Computed values

Calculations on Y3Mg3CuZn2 [P-62m] with r²SCAN yield an unscreened plasma energy ħω_pl of 3.7 eV, a square root of the mean-square Fermi velocity of 0.38 ×10⁶ m/s, a DOS at EF summed over both spin channels of 0.78 per eV per atom, a total e–ph coupling constant of 0.46, a transport EPC parameter of 0.51 and a λtr-weighted median phonon energy of 13 meV.
With r²SCAN, we obtain for half-Heusler ScPtSb (temperature: 300 K) a frequency ω at which the normalized cumulative κL reaches 50% of 53 1/cm and a frequency ω at which the normalized cumulative κL reaches 90% of 101 1/cm.